DFT results

the platinum copper silicide PtCuSi2 (space group P21/m) was studied in r2SCAN meta-GGA, where its incompressibility equals 154 GPa.
colquiriite-type LiSAF was studied in r2SCAN meta-GGA, where its ΔHf equals -3.87 eV/atom.